| Compound | Case | Method | Remark | E_CBM at Γ w.r.t. the vacuum above the top surface [eV] | Layer 1 contribution to the CBM (layers counted from the bottom) [%] | Layer 2 contribution to the CBM (layers counted from the bottom) [%] |
|---|---|---|---|---|---|---|
| bilayer MgBr2 (parallel, AbC BcA stacking) | stacking order: bottom → top, anions: uppercase | r2SCAN+rVV10 | not checked against measurements; the conduction edge is a shallow state that may depend on the vacuum's width | -2.197 | 50 | 50 |